Computed values

r2SCAN+rVV10 predicts that Si31.9Mg8O36.7N23.4 glass (remark: a learned potential made the glass) has a density of 2.777 g/cm³, a Young's modulus of 140 GPa, a mean coordination of the cations of 4.15, a mean bond length of 1.773 Å and a formation energy of -2.16 eV/atom.
r2SCAN+rVV10 gives germanium-tellurium-selenium glass (45 at.% Ge, 35 at.% Te and 20 at.% Se) (remark: a learned potential made the glass) a density of 5.257 g/cm³, a Young's modulus of 28.2 GPa, a mean coordination of 2.87, a mean bond length of 2.627 Å and a formation energy of -0.0156 eV/atom.
r2SCAN with HSE06's shift gives Si27.3Al14.7O20.3N37.7 glass (remark: a learned potential made the glass) a theoretical Tauc gap of 4.78 eV and a refractive index at 633 nm of 1.907.
r²SCAN gives amorphous Hf54Y46 oxynitride with 17% N (remark: a learned potential made the glass) a static dielectric constant of 21.4.
r2SCAN+rVV10 gives silicon-nitrogen-oxygen glass (42 at.% Si, 50 at.% N and 8 at.% O, density 2.878 g/cm³) (remark: a learned potential made the glass) a Young's modulus of 235 GPa, a mean bond length of 1.750 Å, a formation energy of -1.27 eV/atom and a pressure of -7.0 GPa.
r2SCAN with HSE06's shift predicts that antimony-tellurium-selenium glass (35 at.% Sb, 40 at.% Te and 25 at.% Se) (remark: a learned potential made the glass) has a refractive index at 1550 nm of 4.578.
r2SCAN with HSE06's shift gives Ta22Hf7.7O70.3 glass (remark: a learned potential made the glass) a theoretical Tauc gap of 4.65 eV and a refractive index at 633 nm of 2.113.
r2SCAN+rVV10 predicts that Zr30.3Ti3O66.7 glass (remark: a learned potential made the glass) has a density of 5.379 g/cm³, a Young's modulus of 143 GPa, a mean coordination of the cations of 6.46, a mean bond length of 2.114 Å and a formation energy of -3.63 eV/atom.
r²SCAN predicts that Al20.9Si18.5O44.8N15.7 glass (remark: a learned potential made the glass) has a static dielectric constant of 7.44.
r2SCAN+rVV10 gives Si21.9Mg17.2O60.9 glass (remark: a learned potential made the glass) a density of 2.722 g/cm³, a Young's modulus of 93.2 GPa, a mean coordination of the cations of 4.34, a mean bond length of 1.820 Å and a formation energy of -2.98 eV/atom.
r2SCAN+rVV10 gives Sn11In10.6Al9.5Ga6.8O62.2 glass (remark: a learned potential made the glass) a density of 5.680 g/cm³, a Young's modulus of 111 GPa, a mean coordination of the cations of 5.20, a mean bond length of 2.003 Å and a formation energy of -2.14 eV/atom.
r²SCAN gives Si31.9B1.7O66.4 glass (remark: a learned potential made the glass) a static dielectric constant of 3.73.
r²SCAN predicts that germanium-arsenic-selenium-sulfur glass (41 at.% Ge, 26 at.% As, 20 at.% Se and 13 at.% S) (remark: a learned potential made the glass) has a static dielectric constant of 18.1.
r2SCAN with HSE06's shift predicts that Sn18.8In9.4Si6.6O65.1 glass (remark: a learned potential made the glass) has a theoretical Tauc gap of 2.61 eV and a refractive index at 633 nm of 1.981.
r2SCAN with HSE06's shift gives amorphous Ta67Bi33 oxide (remark: a learned potential made the glass) a theoretical Tauc gap of 4.29 eV and a refractive index at 633 nm of 2.184.
r2SCAN+rVV10 predicts that boron-nitrogen glass (76 at.% B and 24 at.% N, density 2.156 g/cm³) (remark: a learned potential made the glass) has a Young's modulus of 228 GPa, a mean coordination of 4.37, a mean bond length of 1.672 Å, a formation energy of -0.255 eV/atom and a pressure of -1.7 GPa.
r2SCAN with HSE06's shift gives amorphous Nb38Zr33Ti29 oxide (remark: a learned potential made the glass) a theoretical Tauc gap of 4.24 eV and a refractive index at 633 nm of 2.276.
r2SCAN with HSE06's shift predicts that Hf26.3Ti7O66.7 glass (remark: a learned potential made the glass) has a theoretical Tauc gap of 4.37 eV and a refractive index at 633 nm of 2.150.
r2SCAN with HSE06's shift predicts that Al31.1Hf4.8Sr4O60.2 glass (remark: a learned potential made the glass) has a theoretical Tauc gap of 5.84 eV and a refractive index at 633 nm of 1.723.
r²SCAN predicts that Al30.6Ba5.6Hf4O59.7 glass (remark: a learned potential made the glass) has a static dielectric constant of 10.2.
r2SCAN+rVV10 predicts that amorphous Si91Sr9 oxynitride with 67% N (remark: a learned potential made the glass) has a density of 3.058 g/cm³, a Young's modulus of 162 GPa, a mean coordination of the cations of 4.30, a mean bond length of 1.867 Å and a formation energy of -1.65 eV/atom.
r²SCAN predicts that Al23.7Ta11.7O64.7 glass (remark: a learned potential made the glass) has a static dielectric constant of 10.5.
r²SCAN gives Si21.4Ba12.2B4.6O61.8 glass (remark: a learned potential made the glass) a static dielectric constant of 8.02.
r2SCAN with HSE06's shift gives Y29Ti9.2O61.8 glass (remark: a learned potential made the glass) a theoretical Tauc gap of 4.70 eV and a refractive index at 633 nm of 2.065.